| Crystal | Space group | Case | Theory | Remark | Result |
|---|---|---|---|---|---|
| Al(N(CH3)3) adsorbed on Al-terminated D023-ZrAl3(110) | - | - | RPBE//rev-vdW-DF2 | the same calculation in rev-vdW-DF2 missed its lab check | formation energy (against Al(s), CH4(g), NH3(g) and H2(g)) 2.95 eV |
| the gas-phase dissociation Sc(NH2)(OEt)2 → Sc(NH2)(OEt) + OEt | - | - | ωB97M-V//ωB97X-D3(BJ) | not checked against measurements; a structure keeps a stray imaginary mode | bond dissociation energy at 0 K 4.97 eV |
| orthorhombic Rh3Li | #44 | (001) top surface, current in that plane and perpendicular to [100], single crystal with fully diffuse surfaces | r2SCAN + a Boltzmann size-effect model | not checked against measurements; its bulk resistivity comes from a calculation that missed its lab check | square-wire resistivity at 295 K (5 nm wide) 34.7 μΩ cm; square-wire resistivity at 295 K (10 nm wide) 26.8 μΩ cm; square-wire resistivity at 295 K (20 nm wide) 22.6 μΩ cm |
| diffusion of the pair of substitutional Cl and a vacancy on Ti sites along the (011) twin boundary in C54 TiSi2 | - | with a the shortest axis and c the longest | r2SCAN meta-GGA | not checked against measurements; the defect's lowest form includes an antisite, and might come apart; a path might leave an antisite behind | migration barrier (along [100]) 3.67 eV; migration barrier in the easiest direction minus the bulk's -0.55 eV; migration barrier in the easiest direction minus the bulk's, plus the segregation energy -1.38 eV |
| reaction TiCpCl3* → TiCpCl2* + Cl* on Al-terminated Al3Ti(110) precovered with 5.0 C2H5 per nm² | - | 1.4 nm² cell | optB88-vdW//rev-vdW-DF2 | the same calculation in rev-vdW-DF2 missed its lab check on clean surfaces' barriers; the program warned about an electronic state; the layer rearranges into a higher form than its reference, and a lower one may exist; it binds differently on the clean surface | energy of the transition state less that on the clean surface, both relative to the gas 0.75 eV |
| SiH3Cl* → SiH2Cl* + H* over Si-terminated CoSi2(111) in the presence of 3.4 acetylacetonate (acac) per nm² | - | 1.49 nm² cell, acac: acetylacetonate | harmonic transition-state theory on optB88-vdW//rev-vdW-DF2 | the same calculation in rev-vdW-DF2 missed its lab check on clean surfaces' barriers; the layer has a lower arrangement that the search missed; a lower path, on which other bonds change too, may exist; a lower path may have been missed; DFT didn't follow the whole path | log10 of the forward rate constant in s⁻¹ (200 °C) -2.8; log10 of the forward rate constant in s⁻¹ (300 °C) -0.4; log10 of the forward rate constant in s⁻¹ (400 °C) 1.2; log10 of the reaction probability per collision from the gas (300 °C, if the layer doesn't block it) -12.9 |
| non-crystalline In–Ga–Zn oxide with [In]:[Ga]:[Zn] = 2:3:1 | - | O atom (bonded to 2 Ga and 1 Zn; 2.47 Å from the defect) at interstitial H (charge +1; as a hydroxyl; nearest metals Ga at 2.5 Å, Ga at 2.6 Å, Ga at 2.6 Å, Zn at 2.7 Å and In at 2.8 Å) | r2SCAN meta-GGA | not checked against measurements; a learned potential made the glass; without the cell's charged background, about 0.2 eV higher per unit of positive charge; with the core hole its sign may differ | initial-state O 1s binding-energy shift (relative to its element's mean in the defect-free film) 0.26 eV; initial-state O 1s binding-energy shift (relative to the same atom without the defect) 0.25 eV |
| intermediate of the gas-phase ligand exchange Sc(Me-amd)3 + AlH3 → ScH(Me-amd)2 + AlH2(Me-amd) | - | singlet, with both the old and the new bonds; Me-amd: N,N'-dimethylacetamidinate | ωB97M-V//ωB97X-D3(BJ) | not checked against measurements | enthalpy at 298 K relative to the separated reactants -164.7 kJ/mol |
| ZrHfO4 | #7 | Sr_Hf-Ti_Hf pair, polar orthorhombic phase, Hf and Zr in alternate (001) planes, charge -1, spin 1/2, about C1 symmetry, nucleus: Zr with 7 O at 2.02 to 2.40 Å, 2.1 Å from the atom with the most spin | PBEsol on HSE06 geometries | this charge is never the stable one; the isotropic part lacks core polarization | axial ⁹¹Zr hyperfine coupling b (A∥ = a + 2b) 0.54 MHz |
| interstitial H near the HfO2/GaN(0001) interface | - | 4.6 Å into the amorphous HfO2 from interface 2, the N face, (000-1), of GaN against HfO2, bonded to 1 O at charge +1, bonded to 3 Hf at charge -1 | HISS | one site in one model; the same calculation in HSE06 missed its lab check | transition level above valence band of GaN (+1/-1) 3.13 eV |
| adsorbate-free Ir(111) | - | Al atom (bonded to H and 2 C) of intact adsorbed AlHMe2, coverage 0.98 per nm² | r2SCAN ΔSCF on r2SCAN+rVV10 geometries | its lab check passed, but had no case like this; its calibration, in a metal, may not carry over; at best metastable, as a reacted form is lower; a charge-transfer final state, so the main line may lie higher | core-level Al 2p3/2 binding energy (from the Fermi level, calibrated to one measured line) 73.28 eV |
| amorphous Ga-Zn oxide (Ga:Zn = 5:1) | - | O atom (neighbours Ga at 1.80 Å (which has 4 O), Ga at 1.92 Å (6 O), Zn at 1.95 Å (4 O)), defect-free, quenched sample 7 | HSE06 ΔSCF on r2SCAN geometries | not checked against measurements; a learned potential made the glass | core-level O 1s binding-energy shift (relative to its element's mean in the defect-free film) -0.36 eV |